DFT results

| compound | space group | system | theory | result |
|---|---|---|---|---|
| chalcopyrite MgGeSb2 | - | hole-type charge carriers | HSE06 + spin-orbit coupling | largest ratio of power factor to scattering time at 300 K with a thermopower of at least 100 μV/K in magnitude 3.9 ×10¹⁰ W/(m K² s) |
| zirconium monosulfide | P4/nmm | - | r2SCAN meta-GGA | sum of the elastic compliance constants s11 and s12 at 0 K 3.51 1/TPa; elastic compliance constant s13 at T = 0 K -1.53 1/TPa; elastic compliance constant s33 at T = 0 K 7.73 1/TPa |